{"formula": "monoclinic intermetallic Cr8Ni", "sg": "C2/m", "xc": "MEAM (force field)", "volume [Å3/atom]": 12}
{"formula": "rhombohedral potassium lithium lanthanum iodide KLi2LaI6", "sg": "R3", "xc": "PBEsol", "volume [Å3/atom]": 37}
{"formula": "monoclinic PdSiS3", "sg": "C2/m", "xc": "rev-vdW-DF2", "volume [Å3/atom]": 21}
{"formula": "tetragonal intermetallic ZrRh5Al4", "sg": "P4/mmm", "xc": "r2SCAN+SOC", "volume [Å3/atom]": 14}
{"formula": "orthorhombic intermetallic Ti2Ru", "sg": "Fmmm", "xc": "r2SCAN", "volume [Å3/atom]": 15}
{"formula": "orthorhombic ordered InP0.2As0.8", "sg": "Imm2", "xc": "PBEsol", "volume [Å3/atom]": 27}
{"formula": "tetragonal calcium ruthenium copper silicide CaRuCuSi2", "sg": "I-4m2", "xc": "r2SCAN", "volume [Å3/atom]": 16}
{"formula": "Sc3RhAl3Sn2", "sg": "P-62m", "xc": "SevenNet-0 (machine-learned potential)", "volume [Å3/atom]": 20}